DFT results

Compound  Space group  Functional  Shear modulus G [GPa]  Modulus of elasticity in tension [GPa]
Rb4KTlCd2Ga2Se8  P2_1  r2SCAN  9  24
Ca2ZnAs2  Pm  r2SCAN  35  86
Sr3Hf2O7  Cmc2_1  r2SCAN  72  185
AgBi5S8  C2/m  r2SCAN  18  48
MgNi(BO3)2  R-3  r2SCAN+U  102  252
MnGeN2  Pna21  r2SCAN  76  198
ZnZrN2  Pna21  r2SCAN  43.9  120
ordered NiGe0.5Si0.5  P2_1/m  r2SCAN  80  206
CrB  Cmcm  PBEsol  236  568
Cu4Hg2Zn  R-3  r2SCAN  27  75
Tl5SrTiVS8  P2_1  r2SCAN+rVV10  9  23
CsGe2I6  Fm-3m  r2SCAN  12  30